DFT results

* an O vacancy with added H near the interface of amorphous HfO2 on amorphous SiO2, 0.8 Å into the amorphous SiO2 from interface 1: r²SCAN (remark: one site in one model; the passivant doesn't stay bonded at the defect; the same calculation in HSE06 missed its lab check) Et − Ev (+3/+1), a-HfO2 1.11 eV